Q: What does G0W0 from r2SCAN (with r2SCAN's spin-orbit coupling added) give for pyrite-type ZnSe2 (Pa-3)?
A: The calculated direct bandgap E_g,dir (G0W0 with SOC) is 2.02 eV and the calculated offset of the smallest direct gap above the band gap in G0W0 with SOC is 0.30 eV.

Q: What does G0W0 from r2SCAN (with r2SCAN's spin-orbit coupling added) give for thallium gallium telluride (I4/mcm)?
A: The calculated direct bandgap E_g,dir (G0W0 with SOC) is 1.06 eV and the calculated offset of the smallest direct gap above the band gap in G0W0 with SOC is 0.00 eV.

Task: estimate the G0W0 from r2SCAN (with r2SCAN's spin-orbit coupling added) result for kesterite Ag2ZnSnTe4.
Answer: calculated direct bandgap E_g,dir (G0W0 with SOC) 0.67 eV and calculated offset of the smallest direct gap above the band gap in G0W0 with SOC 0.00 eV

Task: estimate the G0W0 from r2SCAN (with r2SCAN's spin-orbit coupling added) result for Ag2MgSiTe4 (I-4).
Answer: calculated direct bandgap E_g,dir (G0W0 with SOC) 1.80 eV and calculated offset of the smallest direct gap above the band gap in G0W0 with SOC 0.00 eV

Task: estimate the G0W0 from r2SCAN (with r2SCAN's spin-orbit coupling added) result for Cd5Te4S (P3m1).
Answer: calculated direct bandgap E_g,dir (G0W0 with SOC) 0.98 eV and calculated offset of the smallest direct gap above the band gap in G0W0 with SOC 0.00 eV

Task: estimate the G0W0 from r2SCAN (with r2SCAN's spin-orbit coupling added) result for CaSnTeO6 (P312).
Answer: calculated direct bandgap E_g,dir (G0W0 with SOC) 5.76 eV and calculated offset of the smallest direct gap above the band gap in G0W0 with SOC 0.31 eV

Task: estimate the G0W0 from r2SCAN (with r2SCAN's spin-orbit coupling added) result for Y2O2Se (P-3m1).
Answer: calculated direct bandgap E_g,dir (G0W0 with SOC) 3.88 eV and calculated offset of the smallest direct gap above the band gap in G0W0 with SOC 0.09 eV

Task: estimate the G0W0 from r2SCAN (with r2SCAN's spin-orbit coupling added) result for Zn2GeTe4 (I-4).
Answer: calculated direct bandgap E_g,dir (G0W0 with SOC) 1.11 eV and calculated offset of the smallest direct gap above the band gap in G0W0 with SOC 0.16 eV

Task: estimate the G0W0 from r2SCAN result for MgAl2S4 (Pnma).
Answer: calculated direct bandgap E_g,dir (G0W0 with SOC) 4.85 eV and calculated offset of the smallest direct gap above the band gap in G0W0 with SOC 0.01 eV

Q: What does G0W0 from r2SCAN (with r2SCAN's spin-orbit coupling added) give for Ge4TeSe3 (R3m)?
A: The calculated direct bandgap E_g,dir (G0W0 with SOC) is 0.36 eV and the calculated offset of the smallest direct gap above the band gap in G0W0 with SOC is 0.06 eV.

Task: estimate the G0W0 from r2SCAN (with r2SCAN's spin-orbit coupling added) result for chalcopyrite CdSiAs2 (I-42d).
Answer: calculated direct bandgap E_g,dir (G0W0 with SOC) 1.53 eV and calculated offset of the smallest direct gap above the band gap in G0W0 with SOC 0.00 eV

Q: What does G0W0 from r2SCAN (with r2SCAN's spin-orbit coupling added) give for MgIn2GeN4 (I-42m)?
A: The calculated direct bandgap E_g,dir (G0W0 with SOC) is 2.09 eV and the calculated offset of the smallest direct gap above the band gap in G0W0 with SOC is 0.00 eV.

Q: What does G0W0 from r2SCAN (with r2SCAN's spin-orbit coupling added) give for SrCaSn (Pnma)?
A: The calculated direct bandgap E_g,dir (G0W0 with SOC) is 0.80 eV and the calculated offset of the smallest direct gap above the band gap in G0W0 with SOC is 0.00 eV.

Q: What does G0W0 from r2SCAN (with r2SCAN's spin-orbit coupling added) give for Cd2SiTe4 (I-42m)?
A: The calculated direct bandgap E_g,dir (G0W0 with SOC) is 2.40 eV and the calculated offset of the smallest direct gap above the band gap in G0W0 with SOC is 0.00 eV.

Q: What does G0W0 from r2SCAN (with r2SCAN's spin-orbit coupling added) give for BeGa2Te4 (I-4)?
A: The calculated direct bandgap E_g,dir (G0W0 with SOC) is 1.90 eV and the calculated offset of the smallest direct gap above the band gap in G0W0 with SOC is 0.28 eV.

Task: estimate the G0W0 from r2SCAN (with r2SCAN's spin-orbit coupling added) result for Mg2HgTe3 (Cc).
Answer: calculated direct bandgap E_g,dir (G0W0 with SOC) 2.21 eV and calculated offset of the smallest direct gap above the band gap in G0W0 with SOC 0.00 eV